DFT results

Formula	Symmetry	Case	Functional	Result
AlSiP	P3m1, trigonal	-	r2SCAN meta-GGA	lowest zone-center optical phonon frequency (negative if imaginary) 100.7 cm⁻¹; average κ_L at 300 K 93.42 W/m-K; phonon thermal conductivity perpendicular to the c-axis at 300 K 97.04 W/m-K; κ_L,c(300 K) 86.16 W/m-K; direction-averaged lattice contribution to the thermal conductivity at 300 K with every element isotopically pure 94.99 W/m-K
Tl2HgSiSe4	I-42m	+1.5% biaxial strain in the (100) plane	r2SCAN meta-GGA	lowest zone-center optical phonon frequency (negative if imaginary) 19.01 cm⁻¹
In₄BiSb₃	P4̄3m, cubic	+2.4% [001] uniaxial strain	vdW-DF2	lowest zone-center optical phonon frequency (negative if imaginary) 28.95 cm⁻¹
Hg₃Cd₂Se₅	R3m, rhombohedral	-	r2SCAN meta-GGA	lowest zone-center optical phonon frequency (negative if imaginary) 17.22 cm⁻¹
MgCd2HgS4	Pm	-	r2SCAN+D4	lowest zone-center optical phonon frequency (negative if imaginary) 27.85 cm⁻¹; one-third of the trace of the high-frequency dielectric tensor 5.465; direction-averaged n(0) 2.338
Cd₂HgS₂Te	P3m1, trigonal	-	HSE06 hybrid DFT	lowest zone-center optical phonon frequency (negative if imaginary) 22.89 cm⁻¹
RbScTe₂	P6₃/mmc, hexagonal	+0.8% isotropic strain within the (0001) plane	r2SCAN meta-GGA	lowest zone-center optical phonon frequency (negative if imaginary) 31.68 cm⁻¹; one-third of the trace of the high-frequency dielectric tensor 6.826; direction-averaged n(0) 2.613
Ta₄SiCN₂	Pmm2, orthorhombic	-	DFT (PBEsol)	lowest zone-center optical phonon frequency (negative if imaginary) 76.76 cm⁻¹; e-ph coupling constant 0.470; electron MFP at 300 K 3.960 nm
HfZrMoIr	F4̄3m, cubic	-	DFT (PBEsol)	lowest zone-center optical phonon frequency (negative if imaginary) 142.1 cm⁻¹; e-ph coupling constant 0.532; electron MFP at 300 K 6.996 nm
SrCa₂SSe₂	Immm, orthorhombic	-3.6% biaxial strain in (001), no Poisson relaxation	PET-MAD-S 1.6 (machine-learned potential)	lowest zone-center optical phonon frequency (negative if imaginary) 111.4 cm⁻¹
Fr2MgTe2	Ibam	-	r2SCAN meta-GGA	lowest zone-center optical phonon frequency (negative if imaginary) 31.67 cm⁻¹; one-third of the trace of the high-frequency dielectric tensor 4.061; direction-averaged n(0) 2.015
Sc₃NiAu₂	P4/mmm, tetragonal	-	PET-OMat-S (machine-learned potential)	lowest zone-center optical phonon frequency (negative if imaginary) 52.19 cm⁻¹
ScNb₂Zn	P4/mmm, tetragonal	-	PET-OMat-S (machine-learned potential)	lowest zone-center optical phonon frequency (negative if imaginary) 148.2 cm⁻¹
MgZn₄O₅	I4̄m2, tetragonal	-	PBE0-1/3+SOC	lowest zone-center optical phonon frequency (negative if imaginary) 95.44 cm⁻¹
CsNO2	C2	-	DFT (PBEsol)	lowest zone-center optical phonon frequency (negative if imaginary) 61.07 cm⁻¹; one-third of the trace of the high-frequency dielectric tensor 2.229; direction-averaged n(0) 1.493
CGeSi₄	P3m1, trigonal	-	GFN1-xTB (tight binding)	lowest zone-center optical phonon frequency (negative if imaginary) 48.80 cm⁻¹